At the PBEsol ΔSCF on r²SCAN+rVV10 geometries level, a B atom (bonded to 4 H and B; 1.8 Å above the adsorbate-free surface's top heavy atom) of intact adsorbed B2H6 on bare β-Si3N4 (0001) surface (adsorbate coverage of 0.67 per nm²) (remark: not checked against measurements; the surface is metastable, as it has a lower form; at best metastable, as a reacted form is lower) shows a core-level B 1s binding-energy shift (relative to B bonded to 4 H and B in gaseous B2H6) of -0.05 eV. According to ωB97M-V//r²SCAN+rVV10 with a CCSD(T) cluster correction, the etch step (*O)SiF3 + HF(g) + HF(g) → *OH + HF(g) + SiF4(g) (HF breaking the last Si-O back bond, with a second HF as the proton's relay; once the site has reacted with 2 HF) on SiO2(101) (α-cristobalite) with a surface hydroxyl density of 4.9 nm⁻² in the form of single silanols (1.63 nm² supercell) (remark: r2SCAN+rVV10 missed its lab check on barriers; a higher saddle may lie on the way; the saddle covers only a later part of the step; the saddle covers only part of the step) has a reverse barrier (from the adsorbed products) of 1.32 eV. According to PBE0-D3(BJ)/SMD//B3LYP-D4 with no outer waters, the aqueous conversion of [Co(C3H2O4)(OH)(H2O)3] (octahedral, singlet, ligand bound by 2 carboxyl O) to [Co(C3H2O4)(OH)(H2O)3] (octahedral, quintet, ligand bound by 2 carboxyl O) (ligand, in any protonation state: malonate) (remark: not checked against measurements) has a standard Gibbs energy change at 25 °C of -15.3 kJ/mol. According to r²SCAN+rVV10, the ligand transfer F* + HCOOH → HCOO* + HF, which hands HCOO to a top Zr atom (originally bonded to 6 F) on β-ZrF4(100) surface (1.54 nm² supercell) (remark: not checked against measurements; the product has a lower form) has a reaction energy (from the separated reactants to the separated products) of 0.56 eV and a desorption energy of the gaseous product of 0.89 eV. According to ωB97X-D3(BJ), the gas-phase formation of Sn(CH3CH2O)Cl and HCl from SnCl2 and CH3CH2OH by protonolysis has a Sn-Cl distance (reacting bond in the first reactant) of 2.35 Å, a Sn-Cl Mayer bond order (reacting bond in the first reactant) of 1.01, a Hirshfeld charge on the Sn in the first reactant of 0.49 e, a H-O distance (reacting bond in the second reactant) of 0.96 Å and a H-O Mayer bond order (reacting bond in the second reactant) of 0.98. According to r2SCAN, complex of one oxygen vacancy and 2 hydrogen atoms near the a-Al2O3/a-SiO2 interface (at a depth of 1.7 Å in amorphous SiO2 from interface 1) (remark: one site in one model; a metastable level in HSE06; the same calculation in HSE06 missed its lab check) has a transition level above valence band of amorphous Al2O3 (+1/0) of 1.07 eV. At the r2SCAN level, the metal atom (of those within 4 Å) whose 1s level changes most at interstitial H (charge +1) in amorphous In-Ga-Zn oxide (In:Ga:Zn = 2:3:1) (remark: such values missed their lab check; a learned potential made the glass; some sites include a lasting rearrangement of the glass) shows a size of the quadrupole coupling C_Q of ⁷¹Ga (mean over 20 sites where that is Ga) of 17.8 MHz, a size of the quadrupole coupling C_Q of ⁷¹Ga (lowest of 20 sites where that is Ga) of 4.8 MHz, a size of the quadrupole coupling C_Q of ⁷¹Ga (highest of 20 sites where that is Ga) of 34.9 MHz, a scatter (1σ) of the size of the quadrupole coupling C_Q of ⁷¹Ga (over 20 sites where that is Ga) of 6.8 MHz, a size of the quadrupole coupling C_Q of ⁷¹Ga (mean over the 16 sites where it's bonded to 4 O) of 19.3 MHz and a size of the quadrupole coupling C_Q of ⁷¹Ga (mean over the 3 sites where it's bonded to 5 O) of 9.5 MHz. At the transition-state theory on HSE06-D3(BJ)//r²SCAN+rVV10 level, the etch step (*Si)2(*SiH)Si• + CH3F(g) → (*Si)2(*SiH)SiF + CH3(g) (the dangling bond taking F from CH3F) on (2×1) Si(100) with one hydrogen atom chemisorbed on each atom of the surface dimers (cell area 1.18 nm²) (remark: this method missed its lab check on barriers; semilocal DFT tends to lower or remove radicals' barriers) shows a log10 of the rate of crossing the barrier in s⁻¹ (from the gas at 1 Torr, per free site, 25 °C) of -9.7, a log10 of the rate of crossing the barrier in s⁻¹ (from the gas at 1 Torr, per free site, 250 °C) of -3.9, a log10 of the rate of crossing the barrier in s⁻¹ (from the gas at 1 Torr, per free site, 600 °C) of -0.5, a log10 of the rate constant of crossing the barrier in s⁻¹ (from the adsorbed state, 25 °C) of -3.1 and a log10 of the rate constant of crossing the barrier in s⁻¹ (from the adsorbed state, 250 °C) of 3.7.